DFT results

| Compound | System | Functional | Remark | Relative enthalpy at 298 K (vs. separated reactants) [kJ mol⁻¹] |
|---|---|---|---|---|
| reactant adduct in the vapor-phase protolysis step MoCl4 + CH3OH → Mo(CH3O)Cl3 + HCl | total spin 1 | PW6B95-D3(BJ)//ωB97X-D3(BJ) | not checked against measurements | -70.2 |
| the product complex of the gas-phase ligand exchange RhCl(CO)2 + Zn(C2H5)2 → Rh(C2H5)(CO)2 + Zn(C2H5)Cl | singlet | r²SCAN-D4//ωB97X-D3(BJ) | not checked against measurements | -168.3 |
| intermediate of the gas-phase ligand exchange CoCp(CO)2 + AlH3 → CoH(CO)2 + AlH2Cp | singlet spin state, old bonds retained alongside the new | PBE0-D3(BJ)//ωB97X-D3(BJ) | not checked against measurements | -9.4 |
| entrance-channel complex of the gas-phase TaBr5 + SiH3N(CH3)2 → Ta(N(CH3)2)Br4 + SiH3Br exchange reaction | singlet spin state | r²SCAN-D4//ωB97X-D3(BJ) | not checked against measurements | -58.1 |
| reactant complex of the gas-phase reaction Ru(C2H5)Cp(CO) + Si(OH)(OSiH3)3 → RuH(OSi(OSiH3)3)(C2H5)Cp(CO) | singlet; second reactant: a molecular model of a lone silanol; surface modeled: silica | PW6B95-D3(BJ)//ωB97X-D3(BJ) | not checked against measurements | -47.8 |
| reactant complex of the gas-phase ligand exchange Si(CH3)3(N(CH3)2) + AlCl3 → SiCl(CH3)2(N(CH3)2) + Al(CH3)Cl2 | singlet spin state | r²SCAN-D4//ωB97X-D3(BJ) | not checked against measurements | -165.4 |
| intermediate complex in the ligand exchange Ga(C2H5)3 + BH3 → GaH(C2H5)2 + BH2CH2CH3 in the gas phase | singlet spin state, old bonds retained alongside the new | ωB97M-V//ωB97X-D3(BJ) | not checked against measurements | -117.5 |
| reactant complex of the gas-phase oxidative addition Mo(CH2CHCH2)Cp(CO) + HCl → MoH(CH2CHCH2)CpCl(CO) | singlet spin state | ωB97M-V//ωB97X-D3(BJ) | not checked against measurements | -51.7 |
| product adduct in the gas-phase ligand-exchange reaction of RuF5 with SiH2Cl2 to give RuHF4 and SiHCl2F | quartet spin state | PW6B95-D3(BJ)//ωB97X-D3(BJ) | not checked against measurements | -243.1 |
| intermediate complex in the ligand exchange NbBr5 + Al(CH3)3 → Nb(CH3)Br4 + Al(CH3)2Br in the gas phase | singlet spin state, old bonds retained alongside the new | ωB97M-V//ωB97X-D3(BJ) | not checked against measurements | -73.7 |
| pre-reactive complex in the gas-phase reaction of MoCl4 with HN(CH3)2 forming Mo(N(CH3)2)Cl3 and HCl | total spin 1 | ωB97M-V//ωB97X-D3(BJ) | not checked against measurements | -123.5 |
| the reactant complex of the gas-phase abstraction MoO2Cl2 + SiCl3 → MoO2Cl + SiCl4 | doublet | PW6B95-D3(BJ)//ωB97X-D3(BJ) | not checked against measurements | -14.4 |
| product complex of the gas-phase ligand exchange Pt(MeCp)(CH3)3 + AlH(CH3)2 → PtH(MeCp)(CH3)2 + Al(CH3)3 | singlet spin state | PBE0-D3(BJ)//ωB97X-D3(BJ) | not checked against measurements | -105.2 |
| product complex of the gas-phase reaction Ru(cyclo[CHCHCHCHN])(EtCp) + SiH(NH2)3 → RuH(cyclo[CHCHCHCHN]) + Si(NH2)3(cyclo[C(CH2CH3)CHCHCHCH]) | singlet; second reactant: a molecular model of a hydride on nitride; surface modeled: silicon nitride | ωB97M-V//ωB97X-D3(BJ) | not checked against measurements | 94.2 |
| the product complex of the gas-phase ligand exchange MoCl5 + BH3 → MoHCl4 + BH2Cl | doublet | r²SCAN-D4//ωB97X-D3(BJ) (ωB97X-V for some structures) | not checked against measurements | -82.7 |
| the product complex of the gas-phase ligand exchange MoOCl3 + AlH3 → MoH(O)Cl2 + AlH2Cl | doublet | r²SCAN-D4//ωB97X-D3(BJ) | not checked against measurements | -200.0 |
| encounter complex of Ru(CO)3 and CH3CH2I en route to the oxidative-addition product Ru(C2H5)I(CO)3 in the gas phase | singlet spin state | PBE0-D3(BJ)//ωB97X-D3(BJ) | not checked against measurements | -121.1 |
| reactant complex of the gas-phase insertion MoH2Cp2 + SiF2 → MoH(SiHF2)Cp2 | singlet spin state | PW6B95-D3(BJ)//ωB97X-D3(BJ) | not checked against measurements | -58.0 |
| product complex of the gas-phase oxygen transfer RhCl(CO) + N2O → RhOCl(CO) + N2 | total spin 1 | ωB97M-V//ωB97X-D3(BJ) | not checked against measurements | -163.7 |
| the reactant complex of the gas-phase reaction Zr(N(CH3)2)4 + cyclo[OSiH2OSiH2] → Zr(OSiH2OSiH2N(CH3)2)(N(CH3)2)3 | singlet; second reactant: a molecular model of a siloxane ring of two Si; surface modeled: silica | PW6B95-D3(BJ)//ωB97X-D3(BJ) | not checked against measurements | -83.2 |
| entrance-channel complex of the gas-phase Al(CH3)3 + AlI3 → Al(CH3)2I + Al(CH3)I2 exchange reaction | singlet spin state | PW6B95-D3(BJ)//ωB97X-D3(BJ) | not checked against measurements | -42.7 |
| product complex of the gas-phase protolysis Ru(EtCp)(dmpd) + N2H4 → Ru(NH2NH)(dmpd) + EtCpH | singlet; EtCpH: 1-ethylcyclopentadiene, dmpd: 2,4-dimethylpentadienyl | r²SCAN-D4//ωB97X-D3(BJ) | not checked against measurements | 55.1 |
| reactant adduct in the vapor-phase protolysis step Zn(CH3)2 + N2H4 → Zn(NH2NH)(CH3) + CH4 | singlet spin state | PBE0-D3(BJ)//ωB97X-D3(BJ) | not checked against measurements | -36.7 |
| reactant complex of the gas-phase oxidative addition RhCp(CO) + CH3OH → RhH(CH3O)Cp(CO) | singlet spin state | PBE0-D3(BJ)//ωB97X-D3(BJ) | not checked against measurements | -80.5 |
| encounter complex of RhCl(PF3) and HCl en route to the oxidative-addition product RhHCl2(PF3) in the gas phase | total spin 1 | PW6B95-D3(BJ)//ωB97X-D3(BJ) | not checked against measurements | -43.1 |
| gas-phase encounter complex of Al(CH3)3 and HOSiH2OSiH2OH leading to Al(OSiH2OSiH2OH)(CH3)2 and CH4 | singlet; path: proton relay through the neighboring OH; second reactant: a molecular model of a pair of neighbouring silanols; surface modeled: silica | PBE0-D3(BJ)//ωB97X-D3(BJ) | not checked against measurements | -78.0 |
| the product complex of the gas-phase ligand exchange TiI4 + Al(C2H5)3 → Ti(C2H5)I3 + Al(C2H5)2I | singlet | r²SCAN-D4//ωB97X-D3(BJ) | not checked against measurements | -59.4 |
| reactant complex of the gas-phase reaction HN(CH3)2 + Si(O)(OSiH3)2 → Si(OH)(OSiH3)2(N(CH3)2) | singlet; second reactant: a molecular model of a silanone, which is an Si=O; surface modeled: silica | PW6B95-D3(BJ)//ωB97X-D3(BJ) | not checked against measurements | -163.7 |
| the reactant complex of the gas-phase reaction WCl5 + cyclo[NHSiH2NHSiH2] → W(NHSiH2NHSiH2Cl)Cl4 | doublet; second reactant: a molecular model of a silazane ring of two Si; surface modeled: silicon nitride | r²SCAN-D4//ωB97X-D3(BJ) | not checked against measurements; a structure keeps a stray imaginary mode; strong spin-orbit coupling is left out | -95.2 |
| product complex of the gas-phase ligand exchange Cu(dmap)2 + AlH3 → CuH(dmap) + AlH2(dmap) | doublet; dmap: 1-dimethylamino-2-propoxide | r²SCAN-D4//ωB97X-D3(BJ) | not checked against measurements | -279.1 |
| product complex (PC) for the silylation Al(CH3)2Cl(g) + SiH4(g) → Al(SiH3)(CH3)2(g) + HCl(g) | singlet spin state | r²SCAN-D4//ωB97X-D3(BJ) | not checked against measurements | 144.2 |
| reactant complex of the gas-phase ligand exchange Si(CH3)3(N(CH3)2) + AlH3 → SiH(CH3)3 + AlH2(N(CH3)2) | singlet spin state | ωB97M-V//ωB97X-D3(BJ) | not checked against measurements | -126.1 |